When Cr4GaS8Zn (space group #216) is calculated with r2SCAN, the ε_1 at 633 nm is 9.6 and the ε_2 at 633 nm is 2.2.

We ran r2SCAN on La2Pt7Al12 (space group P-6) and found that its ε_1 at 633 nm is 0.18 and its ε_2 at 633 nm is 17.

When AuCa4Ir (space group #15) is calculated with r2SCAN, the ε_1 at 633 nm is -6.0 and the ε_2 at 633 nm is 12.

We ran r2SCAN on AlRhTh (space group #189) and found that its ε_1 at 633 nm is -2.7 and its ε_2 at 633 nm is 19.

We ran r2SCAN on Ag12ZnSn3 (space group P4/mmm) and found that its ε_1 at 633 nm is -18 and its ε_2 at 633 nm is 6.7.

We ran r2SCAN on CuMg3PdPtY3 (space group #174) and found that its ε_1 at 633 nm is -9.4 and its ε_2 at 633 nm is 18.

We ran r2SCAN on Rh2RuY3 (space group #123) and found that its ε_1 at 633 nm is -3.2 and its ε_2 at 633 nm is 11.

We ran r2SCAN on PrPtSi (space group I41md) and found that its ε_1 at 633 nm is -4.3 and its ε_2 at 633 nm is 14.

We ran r2SCAN on Mg2N4NbZr (space group #10) and found that its ε_1 at 633 nm is 4.6 and its ε_2 at 633 nm is 0.38.

We ran r2SCAN+rVV10 on RhSTe2Y4 (space group #10) and found that its ε_1 at 633 nm is 8.1 and its ε_2 at 633 nm is 5.5.

When In2Mg5 (space group #63) is calculated with r2SCAN, the ε_1 at 633 nm is -33 and the ε_2 at 633 nm is 26.

When HfRu6Sc5 (space group #71) is calculated with r2SCAN, the ε_1 at 633 nm is 6.9 and the ε_2 at 633 nm is 9.1.

We ran r2SCAN on CuVZn (space group #107) and found that its ε_1 at 633 nm is 4.4 and its ε_2 at 633 nm is 22.

We ran r2SCAN on Ca3Ir2Si3 (space group #63) and found that its ε_1 at 633 nm is 0.27 and its ε_2 at 633 nm is 11.

We ran r2SCAN+rVV10 on BaAg2GeTe4 (space group I222) and found that its ε_1 at 633 nm is 13 and its ε_2 at 633 nm is 3.5.

When LaMgPtAl (space group Cmc21) is calculated with r2SCAN, the ε_1 at 633 nm is 0.88 and the ε_2 at 633 nm is 22.

When CoGaPtTi (space group #216) is calculated with r2SCAN, the ε_1 at 633 nm is 23 and the ε_2 at 633 nm is 19.

When Hf2Pd3Cu4 (space group C2/m) is calculated with r2SCAN, the ε_1 at 633 nm is 7.5 and the ε_2 at 633 nm is 18.

We ran r2SCAN on Sc4Ir3Ag (space group P4/mmm) and found that its ε_1 at 633 nm is -7.8 and its ε_2 at 633 nm is 13.

We ran r2SCAN on Ga2Rh3Ti (space group #123) and found that its ε_1 at 633 nm is 4.9 and its ε_2 at 633 nm is 20.

When IrRhV6 (space group #200) is calculated with r2SCAN, the ε_1 at 633 nm is -9.7 and the ε_2 at 633 nm is 42.

When Pt4Rh (space group #87) is calculated with r2SCAN, the ε_1 at 633 nm is -24 and the ε_2 at 633 nm is 25.

We ran r2SCAN on Ag2Te2O7 (space group Imma) and found that its ε_1 at 633 nm is 4.3 and its ε_2 at 633 nm is 1.4.

We ran r2SCAN on CuYZr (space group #12) and found that its ε_1 at 633 nm is -6.0 and its ε_2 at 633 nm is 21.